low-density amorphous structure of InGaZnO₄ at 5.24 grams per cubic centimetre, O atom (neighbours Zn at 1.96 Å (which has 4 O), Ga at 1.97 Å (4 O), Zn at 2.12 Å (3 O), In at 2.32 Å (4 O); 3.11 Å from the defect) at an O vacancy (charge +1; the missing O was bonded to 1 In and 3 Zn; nearest metals In at 1.9 Å, Zn at 2.3 Å, Zn at 2.3 Å, Zn at 2.5 Å and Ga at 3.8 Å) by r²SCAN (remark: a learned potential made the glass; this form is never the stable one in HSE06) → s-channel spin population in the atom's projector augmented-wave sphere 0.013 electrons, p-projected spin density integrated over the atomic PAW sphere 0.077 electrons
amorphous ternary oxide containing indium and gallium in a mole ratio of 1 to 5, O atom (neighbours Ga at 1.85 Å (which has 4 O), Ga at 1.90 Å (3 O), Ga at 1.96 Å (5 O); 3.2 Å from the defect) at an O vacancy holding one H (charge 0; as H on metal; the missing O was bonded to 1 In and 3 Ga; nearest metals Ga at 1.9 Å, Ga at 2.1 Å, In at 2.3 Å, Ga at 2.3 Å and In at 3.5 Å) by r²SCAN (remark: a learned potential made the glass; it may ionize in a larger cell; this form is never the stable one in HSE06) → s-channel spin population in the atom's projector augmented-wave sphere 0.012 electrons, p-projected spin density integrated over the atomic PAW sphere 0.042 electrons
amorphous In-Ga-Zn oxide (In:Ga:Zn = 1:1:2), In atom (neighbours O at 2.02, 2.03, 2.09 and 2.13 Å; nearest metal Zn at 3.19 Å; 5.48 Å from the defect) at an O vacancy holding one H (charge 0; as H on metal; the missing O was bonded to 1 Ga and 3 Zn; nearest metals Zn at 1.8 Å, Ga at 1.8 Å, Zn at 2.9 Å, Zn at 3.4 Å and Zn at 3.4 Å) by HSE06 on r2SCAN geometries (remark: a learned potential made the glass; this form is never the stable one in HSE06) → s-channel spin population in the atom's projector augmented-wave sphere 0.001 electrons, p-projected spin density integrated over the atomic PAW sphere 0.001 electrons, net spin of d character in the atom's projector augmented-wave sphere 0.000 electrons
amorphous ternary oxide containing gallium and zinc in a mole ratio of 1 to 5, O atom (neighbours Zn at 1.95 Å (which has 4 O), Zn at 2.02 Å (3 O), Zn at 2.05 Å (4 O), Zn at 2.08 Å (4 O); 3.32 Å from the defect) at an O vacancy (charge +1; the missing O was bonded to 4 Zn; nearest metals Zn at 1.8 Å, Zn at 2.0 Å, Zn at 2.2 Å, Zn at 2.7 Å and Zn at 3.6 Å) by LAK on r2SCAN geometries (remark: a learned potential made the glass; this form is never the stable one in HSE06) → s-channel spin population in the atom's projector augmented-wave sphere 0.003 electrons, p-projected spin density integrated over the atomic PAW sphere 0.033 electrons